Simulation summary

1. sapphire (Al₂O₃), Nᵢ, charge -1, C1 symmetry, local vibrational mode: the highest of 2, mainly a stretch of O-N: PBEsol at r2SCAN's lattice (remark: its lab check passed, but had no case like this) harmonic wavenumber 1003 cm-1
2. defect-free freestanding 1H-WS₂ monolayer with one Ne atom on it, in its well within the opening: r2SCAN+rVV10 out-of-plane distance from the sheet's midplane 0.00 Å, q_Bader(Ne) -0.11 e, shortest distance between the guest Ne and the W atoms of the sheet 2.12 Å, hole enlargement (displacement away from the guest in the sheet plane, averaged over the nearest atoms) 0.29 Å, largest sheet-atom displacement 0.29 Å, M_tot (spin) 0.00 μ_B
3. bare Cu(111) slab, reaction Hf(MeCp)2Me(OMe) → Hf(MeCp)2(OMe)* + Me* (Hf(MeCp)2Me(OMe) = methoxo(methyl)bis(methylcyclopentadienyl)hafnium) at a full inhibitor layer of butanethiol (bound by BuSH → C4H9S* + ½ H2; 6.1 per nm²), 1.48 nm² cell, gas at 10 Pa: transition-state theory on rev-vdW-DF2//r2SCAN+rVV10 (remark: not checked against measurements; a product has no bond to the surface, and might desorb; a surface atom is drawn up, over an unknown barrier; from a constrained structure, not a true saddle; the product can fall back, so it assumes a further step that takes 1 s; with estimated vibrations) base-10 logarithm of the per-site net rate in s⁻¹ at 150 °C, assuming no competing reactions -40.1, base-10 logarithm of the per-site net rate in s⁻¹ at 250 °C, assuming no competing reactions -35.4, base-10 logarithm of the per-site net rate in s⁻¹ at 350 °C, assuming no competing reactions -32.2
4. one bromine atom incorporated on the molybdenum sublattice of Mo₃Si at 4.1 Å below the silicon-terminated (110) face: rev-vdW-DF2 height of Br relative to the top atomic plane of the clean surface -4.17 Å, off-center displacement of Br 0.60 Å, r(Br–nearest Mo) 2.46 Å, r(Br–nearest Si) 2.61 Å, q_Bader(Br) -0.61 e, Δr_max (host atoms) 0.41 Å
5. aqueous cleavage of the Ge-H bond of GeH(GeH3)2-H (a cluster model of germanium) by HF with acetic acid, 3 further explicit waters, etchant at 1 mol/L, its parts already together, direct path with no adduct: LC-ωPBE-D3(BJ)/SMD//B3LYP-D4 (remark: this method missed its lab check; ωB97M-V's barriers for Ge and SiGe are far above those from measured etch rates) Gibbs free energy barrier at 25 °C (largest rise from the reactants or any preceding minimum) 136.1 kJ mol⁻¹, log10 of the reaction rate per bond in 1/s from the Eyring equation at 25 °C with the preassociated etchant complex at 1 M -11.0
6. gas-phase silyl group transfer between NbF₅ and Si₂Cl₆ producing Nb(SiCl₃)F₄ and SiCl₃F: transition-state theory with Eckart tunneling on ωB97M-V//ωB97X-D3(BJ) (remark: not checked against measurements) log10 k at 100 °C (high-pressure limit, k in cm³ molecule⁻¹ s⁻¹) -32.8, log10 k at 200 °C (high-pressure limit, k in cm³ molecule⁻¹ s⁻¹) -29.1, log10 k at 300 °C (high-pressure limit, k in cm³ molecule⁻¹ s⁻¹) -26.7, log10 k at 400 °C (high-pressure limit, k in cm³ molecule⁻¹ s⁻¹) -24.9
7. oxygen vacancy near the interface between a HfO₂/SiO₂ stack and Si₀.₅Ge₀.₅(001) strained to the silicon lattice, 0.1 Å into the amorphous SiO2 from interface 1, the upper (001) face of Si0.5Ge0.5 against SiO2, at a site bonded to 2 Si: TASK (remark: one site in one model; shallow levels aren't counted) sole stable charge state within the Si₀.₅Ge₀.₅ band gap 0.00 e
8. interstitial O₂ in an amorphous In–Ga–Zn oxide with atomic ratio In:Ga:Zn = 2:1:1, at a site beside a void where it rests at charge 0 as a triplet O2 molecule, with O bonded to In at 2.61 Å, and O bonded to Zn at 2.30 Å: HSE06 (relaxed in HSE06) (remark: a learned potential made the glass; not checked against measurements, and a related check on crystals missed; one site in one model; includes a lasting rearrangement of the glass) U_eff 0.35 eV
9. amorphous SiO₂ surface with an OH density of 4.1 nm⁻², reaction O-H* + ZnEt2 → O-ZnEt* + C2H6 (ZnEt2 = diethylzinc) at a full inhibitor layer of (dimethylamino)trimethylsilane (bound by SiMe3(NMe2) + H* → SiC3H9* + C2H7N; 2.8 per nm²), 1.45 nm² cell: r2SCAN+rVV10 (remark: one patch of a glass that a learned potential made; the slab has a lower form) Bader charge of the reacting O atom at the transition state -1.51 e, Bader charge of the reacting H atom at the transition state 0.48 e, Bader charge of the reacting Zn atom at the transition state 0.97 e, Bader charge of the reacting C atom at the transition state -0.42 e
10. otherwise Cl-covered Si(001)-2×1, reaction C2H4(g) → C2H4* (addition to dangling bonds; one C atom bonds to each site) at the two atoms of one dimer (bare Si and bare Si), 2.36 nm² cell: HSE06-D3(BJ)//r2SCAN+rVV10 (remark: not checked against measurements) pre-reaction adsorption energy (negative = energetically favorable) -1.02 eV, ΔE from reactants at infinite separation to product -2.69 eV
11. elementary step SiH₂OCH(CH₂N(CH₃)₂)(CH₃)* → SiH₂* + dmap* over Ni-terminated δ-Ni₂Si(100) in the b < a < c setting, dmap: 1-dimethylamino-2-propoxide: rev-vdW-DF2 (remark: a much lower path may exist) O-Si bond length in the transition state (breaking bond) 2.24 Å, ν‡ (magnitude of the imaginary frequency, fixed slab) 116 cm-1, net QTAIM charge on the adsorbate in the transition state -0.31 e, change in forward activation energy on including zero-point energy -0.05 eV
12. monoclinic ZrO₂ (P2₁/c), Bi_Zr, in its lowest form at each charge: hybrid DFT (HSE06) (remark: not checked against measurements) (+1/-1) charge transition level above the VBM at -1.5% hydrostatic volume change 2.112 eV, (+1/-1) charge transition level above the VBM at +1.5% hydrostatic volume change 1.951 eV, ε(+1/-1) − E_VBM at -2% biaxial (001) strain 2.297 eV, ε(+1/-1) − E_VBM at +2% biaxial (001) strain 1.822 eV, (+1/-1) charge transition level above the VBM at -1% strain under uniaxial stress along [100] 2.083 eV, (+1/-1) charge transition level above the VBM at +1% strain under uniaxial stress along [100] 1.966 eV